Computed values

| compound | space group | case | method | remark | result |
|---|---|---|---|---|---|
| SrMg4Sn2 | P42/mnm | single barium impurity atom | r2SCAN | it replaces Sr | enthalpy of solution at saturation 0.07 eV; volume change of the host lattice 8.7 Å³ per solute atom |
| SrSn4 | Cmcm | (001) surface, ending in half a plane of Sn over Sn and SrSn | r2SCAN | - | mean in-plane tensile surface stress 0.7 N/m |